DFT results

* amorphous SiO₂ surface with an OH density of 4.1 nm⁻², trimethylaluminium adsorbed on a full inhibitor layer of (dimethylamino)trimethylsilane (bound by SiMe3(NMe2) + H* → SiC3H9* + C2H7N; 2.8 per nm²), simulation cell cross-section 1.45 nm²: r2SCAN+rVV10 (remark: one patch of a glass that a learned potential made; the slab has a lower form) shortest distance from the molecule's Al to an inhibitor's C 2.66 Å, height of the precursor's Al above the undisturbed layer's top heavy atom 0.2 Å, net Bader charge of the adsorbed molecule 0.01 e
* bare W(110), triethylaluminium adsorbed on a full inhibitor layer of (dimethylamino)trimethylsilane (bound by SiMe3(NMe2) → SiC5H14N* + ½ H2; 2.0 per nm²), 1.48 nm² cell: r2SCAN+rVV10 shortest distance from the molecule's Al to an inhibitor's C 2.64 Å, height of the precursor's Al above the undisturbed layer's top heavy atom 2.1 Å, net Bader charge of the adsorbed molecule -0.02 e